Calculated properties

With r2SCAN meta-GGA, we obtain for Ti2GeSi3 [P2] a density of states within about 0.4 eV of the Fermi energy of 0.332 states/eV per atom. With DFT (PBE), we obtain for GeSi3 [#8] an a-axis lattice constant of 10.89 Å, a unit-cell parameter b of 3.911 Å and a lattice constant c of 12.91 Å. Calculations on the point defect Br(Te) (next to 1 Cd and 3 Mn) in CdMnTe2 [#8] (substitution level 1/16) with DFT (PBEsol) yield an energy of substitution of 0.31 eV. With DFT (PBEsol), we obtain for AlAs4In5P2 [#25] a longitudinal acoustic velocity (polycrystalline average) of 4.494 km s⁻¹, a shear sound speed (polycrystalline) of 2.445 km s⁻¹ and a Debye temperature from elastic constants of 273.2 K. Calculations on HfS8TiZr2 [#21] with MACE-MPA-0+D3(BJ) (machine-learned potential) yield a formation energy of -1.45 eV atom⁻¹. Calculations on Si substituting for Ga in InGaSe2 [P4/mmm] (25% Si) with rSCAN yield a density of states within about 0.4 eV of the Fermi energy of 0.346 states/eV per atom. With rigid-ion Morse (force field), we obtain for O4SiSn [#113] a volume of 10.1 Å³/atom. With DFT (PBEsol), we obtain for the point defect Mo(V) in BS4V [#82] (substitution level 1/5) (remark: doubtful: the moment doesn't fit the electron count, so bands are partly filled on this k-mesh) a calculated largest gap near EF of 0.436 eV and a calculated E_LUMO − E_HOMO of 0.000 eV. Calculations on the (100) facet of CoPd [#59] (7.9 Å thick layer) with DFT-LDA yield a density of states within about 0.2 eV of the Fermi energy of 1.143 states/eV per atom, a degree of spin polarisation around EF of -73.88 % and a maximum spin magnetic moment on a single atom of 2.063 Bohr magnetons. With PBE+D3(BJ), we obtain for the point defect Va(As)^0 (next to 3 Ga and 1 In) in As4Ga3In [#38] (relative to the pure elements, supercell of 32 atoms) (remark: doubtful: it includes the strain energy of another functional's geometry) a ΔEf of 2.28 eV. Calculations on InGaS2 [P-3m1] with PBE+D3 (remark: doubtful: it includes the strain energy of another functional's geometry) yield a formation energy of -0.66 eV atom⁻¹. Calculations on the (100) facet of AuCoZr4 [#97] (6.7 Å thick layer) with EAM (force field) yield a surface energy of 1.33 J/m².